Simulation summary

iron copper silicide FeCuSi (space group Cmcm) / DFT-LDA / magnetic moment 0.00 μB per atom
manganese boride Mn2B3 (space group Cmcm), spins alternating (001) planes / HSE12s / magnetic moment 0.00 μB per atom
Rh4Ni3 (space group Cm), at 2.5 GPa / DFT (r2SCAN) / magnetic moment 0.61 μB per atom
cobalt iron aluminum silicide Co8Fe4AlSi3 (space group Pm-3m) / DFT-LDA / magnetic moment 1.27 μB per atom
Co3PtNi2 (space group P3m1) / hybrid DFT (HSE06) / magnetic moment 1.31 μB per atom
SrPb3V2O8 (space group Amm2), on the lattice of Ba3SrV2O8 / hybrid DFT (HSE06) / magnetic moment 0.14 μB per atom
intermetallic Pt2Ni (space group Cmcm) / DFT (PBEsol) / magnetic moment 0.41 μB per atom
intermetallic CrPt2Ga (space group P4/mmm) / MS2 / magnetic moment 0.00 μB per atom
titanium iron boride TiFe5B2 (space group Immm) / DFT (r2SCAN) (remark: doubtful) / magnetic moment 1.35 μB per atom
intermetallic TaCo5 (space group Cmmm), spins ferromagnetic / DFT (PBEsol) / magnetic moment 0.77 μB per atom
Pd3Ni13 (space group P-6m2) / DFT (r2SCAN) / magnetic moment 0.69 μB per atom
intermetallic TiMnPtIn (space group F-43m), on the lattice of TiMnPtAl / TASK (remark: doubtful) / magnetic moment 0.68 μB per atom